DFT results

bare rutile SnO2(110), ordered monolayer of the alcohol C18H38O (R-OH → RO* + H*, R = octadecyl, H* on a surface anion), 4.66 molecules per nm², 2 per cell by optB88-vdW on rev-vdW-DF2 geometries (remark: not checked against measurements; sensitive to the slab's thickness; protons moved, so the layer isn't quite the equation's product) -> ΔE_rxn per molecule (vs uncoated surface + gas, negative if favourable) -3.53 eV
bare Cu(110), ordered monolayer of the carboxylic acid C11H5F17O2 (R-COOH → RCOO* + ½ H2, R = 1H,1H,2H,2H-perfluorodecyl), 2.79 molecules per nm², 1 per cell by rev-vdW-DF2 (remark: not checked against measurements; a thicker slab binds a little more weakly) -> ΔE_rxn per molecule (vs uncoated surface + gas, negative if favourable) -1.71 eV, reaction energy per unit area relative to the uncoated surface and gas-phase molecules (negative = favorable) -4.8 eV/nm²